DFT results

acid-promoted Si-C bond cleavage of SiF₃-CH₂NH₂ by H₃O⁺ in aqueous solution, a cluster model for as-deposited and plasma-treated low-k dielectrics, with 3 extra explicit water molecules and 1 M etchant, via an associative route other than the lowest route identified / ωB97M-V/C-PCM//B3LYP-D4 (remark: this method missed its lab check) / Gibbs energy barrier at 25 °C (largest rise from the reactants or any minimum reached first): 133.2 kJ/mol
aqueous-phase oxidation of the Ge-Ge bond of Ge(OH)₃-GeH₃ (Ge cluster model) by H₂O₂ + HF, 3 extra explicit H2O, preassociated etchant at 1 mol/L, multistep oxidation / LC-ωPBE-D3(BJ)/SMD//B3LYP-D4 (remark: this method missed its lab check; B3LYP-D4 and ωB97M-V disagree, so the saddle may be misplaced; ωB97M-V's barriers for Ge and SiGe are far above those from measured etch rates) / Gibbs energy barrier at 25 °C (largest rise from the reactants or any minimum reached first): 166.8 kJ/mol / log10 of the Eyring rate per bond in s⁻¹ (25 °C, 1 mol/L of preassociated etchant): -16.4